Computed values

1. Si dangling bond (backed by three Si) with B in place of the Si near the interface of nitrided SiO2 on Si(001), 1.4 Å into the Si from interface 1: hybrid DFT (HSE06) (remark: one site in one model) total spin magnetic moment (q = 0) 0.00 Bohr magnetons, shortest bond length of the B atom, to Si, charge state 0 2.011 Å, IAO charge on the boron atom (q = 0) -0.42 e
2. interstitial C near the interface of SiO2 on the polar faces of 4H-SiC (model 3), 1.9 Å into the 4H-SiC from interface 1, the Si face, (0001), of 4H-SiC against SiO2, bonded to 1 C + 2 Si at charge +2, bonded to 4 Si at charge -2: hybrid DFT (HSE06) (remark: one site in one model; its depth differs with its charge) total spin magnetic moment (q = +1) 1 Bohr magnetons, nearest-neighbour distance of the C atom (C–C), q = +1 1.307 Å, IAO charge on the carbon atom (q = +1) -0.54 e, maximum on-site spin moment from Hirshfeld partitioning, on C, charge state +1 0.43 Bohr magnetons
3. interstitial oxygen near the interface between amorphous HfO₂ and the underlying amorphous SiO₂, 1.3 Å into the amorphous HfO2 from interface 1, bonded to 3 Hf at charge +1, bonded to 1 Hf + 1 Si at charge -2: hybrid DFT (HSE06) (remark: one site in one model; its depth differs with its charge) total spin magnetic moment (q = -1) 1 Bohr magnetons, shortest bond length of the O atom, to Si, charge state -1 1.591 Å, IAO charge on the oxygen atom (q = -1) -0.84 e, maximum on-site spin moment from Hirshfeld partitioning, on O, charge state -1 0.57 Bohr magnetons
4. Al vacancy near the interface of SiO₂ on polar Al₀.₂₅Ga₀.₇₅N surfaces, 0.6 Å into the Al0.25Ga0.75N from interface 1, the metal face, (0001), of Al0.25Ga0.75N against SiO2, at a site bonded to 3 N + 1 O: hybrid DFT (HSE06) (remark: one site in one model) total spin magnetic moment (q = -3) 0.00 Bohr magnetons, shortest interatomic distance across the vacant site, N-O, for charge state q = -3 2.90 Å